Calculated properties

VNbTa2Zr4Ge4 (C2/m) / r²SCAN / energy of formation: -0.7 eV per atom
Sc2BiSbS4 (C2) / GGA-PBEsol / energy of formation: -1.3 eV per atom
SnZn2Ag4SiO8 (P1) / r²SCAN / energy of formation: -1.3 eV per atom
PbPdYb (P-62m) / HSE (remark: doubtful: it includes the strain energy of another functional's geometry) / energy of formation: -0.7 eV per atom
Ag2RbKO4 (Amm2) / WC (remark: doubtful: it includes the strain energy of another functional's geometry) / energy of formation: -0.7 eV per atom
MgZn3STe3 (Pm) / HSE / energy of formation: -0.8 eV per atom
Pd9TaCdMg (I4/mmm) / r2SCAN+D3(BJ)-ATM (remark: doubtful: it includes the strain energy of another functional's geometry) / energy of formation: -0.5 eV per atom
HfTiS2Se2 (Pm) / PET-OMat-S (machine-learned potential) (remark: doubtful: it includes the strain energy of another functional's geometry) / energy of formation: -1.3 eV per atom
NiCo3Ti2Ge4 (C222) / HSE / energy of formation: -0.2 eV per atom
Sn2GeSiO8 (Imm2) / r²SCAN / energy of formation: -2.0 eV per atom
Cu7Au (P-6m2) / RPA@r2SCAN / energy of formation: 0.0 eV per atom
HgSnS2 (P-3m1) / SOGGA (remark: doubtful: it includes the strain energy of another functional's geometry) / energy of formation: -0.3 eV per atom
Ag4NbHf3Ge8 (I4mm) / PET-OMat-S (machine-learned potential) / energy of formation: -0.2 eV per atom
PbCd5S6 (C2/m) / HSE / energy of formation: -0.6 eV per atom
In5PtY3 (P-62m) / LDA (remark: doubtful: it includes the strain energy of another functional's geometry) / energy of formation: -0.7 eV per atom
IrRu5Nb4 (P-1) / PET-OMAD-S (machine-learned potential) / energy of formation: -0.2 eV per atom
Sn2Ge2Si3C (Pm) / SG4 (remark: doubtful: it includes the strain energy of another functional's geometry) / energy of formation: 0.4 eV per atom
CuPd2Ca2 (Fdd2) / SevenNet-0 (machine-learned potential) / energy of formation: -0.6 eV per atom
Sb3AsSe8 (Cm) / r²SCAN (remark: doubtful: it includes the strain energy of another functional's geometry) / energy of formation: -0.2 eV per atom
ReMoS4 (Pm) / r2SCAN+D3(BJ) / energy of formation: -0.8 eV per atom
CaSrSi4 (I-4m2) / optB86b-vdW (remark: doubtful: it includes the strain energy of another functional's geometry) / energy of formation: -0.4 eV per atom
Ni2YGe (P63/mmc) / SOGGA (remark: doubtful: it includes the strain energy of another functional's geometry) / energy of formation: -0.6 eV per atom
Zr3CP (Cmcm) / r²SCAN / energy of formation: -1.2 eV per atom
CdMg2Te3 (Cc) / r²SCAN / energy of formation: -0.9 eV per atom